DFT results

HSE06 gives the O vacancy in corundum (aluminium oxide) (charge -1, spin 1/2, about C1 symmetry, nucleus: O with 3 Al at 1.78 to 1.87 Å, 4.47 Å from the atom with the most spin) (remark: this charge is never the stable one) an isotropic ¹⁷O hyperfine coupling a of -95.3 MHz, an axial ¹⁷O hyperfine coupling b (A∥ = a + 2b) of -7.46 MHz, a quadrupole coupling eQVzz/h of ¹⁷O of 2.50 MHz, a field-gradient asymmetry η of 0.41, a net spin on the atom (in its Voronoi cell) of 0.057 electrons and a net s spin on the atom (in its PAW sphere) of 0.010 electrons.
r2SCAN on HSE06 geometries predicts that interstitial B in alpha-quartz SiO2 in P3221 (charge +2, spin 1/2, about C1 symmetry, nucleus: O with 1 B at 1.52 Å and 2 Si at 1.70 to 1.75 Å, 1.52 Å from the atom with the most spin) (remark: this charge is never the stable one; in a test radical the isotropic part was over 25% off the all-electron value) has an isotropic ¹⁷O hyperfine coupling a of -53.3 MHz and an axial ¹⁷O hyperfine coupling b (A∥ = a + 2b) of -8.50 MHz.
r2SCAN on HSE06 geometries gives F at the O position in monoclinic hafnium dioxide in P2₁/c, no. 14 (charge 0, spin 1/2, on the O site with 3 Hf at a mean 2.08 Å, about C1 symmetry, nucleus: O with 4 Hf at 2.12 to 2.28 Å, 2.13 Å from the atom with the most spin) (remark: in a test radical the isotropic part was over 25% off the all-electron value) an isotropic ¹⁷O hyperfine coupling a of -9.39 MHz and an axial ¹⁷O hyperfine coupling b (A∥ = a + 2b) of -6.92 MHz.